Calculated properties

Formula	Symmetry	Method	Shear modulus (Hill average) [GPa]	Young's modulus (Hill average) [GPa]	Highest zone-centre vibration of the computed cell [cm⁻¹]	Energy of mixing from RuInSn and MnInSn in the P4/mbm structure [meV/atom]	Poisson's ratio (Hill average)	Longitudinal speed of sound in a polycrystal [km/s]
Mn3RuIn4Sn4	P4	MACE-MPA-0 (machine-learned potential)	34.09	85.49	188.5	-16.85	0.254	3.568